Calculated properties

At the PBE level, WP [#187] (remark: doubtful: it includes the strain energy of another functional's geometry) shows a formation energy of -0.4 eV/atom.
According to LDA, Mn_W in ReW [#65] (6.25% Mn substitution) has a density of states within about 0.4 eV of the Fermi level of 0.827 states/eV per atom, a spin polarisation near the Fermi level of 2.96 %, a net spin moment of the cell of 2.483 μB and a largest spin moment on one atom of 2.475 μB.